Simulation summary

Within r²SCAN, RhLi2O3 [Immm, #71] is found to have a formation energy of -1.6 eV per atom.

L12 Rh3V (-0.8% biaxial strain in the (001) plane) was studied in MS-PBEl (remark: doubtful: the average over energy may be far from the value at the Fermi level itself, and can even change the other way), where its electronic density of states near the Fermi level (within about 0.2 eV) equals 0.503 states/eV per atom.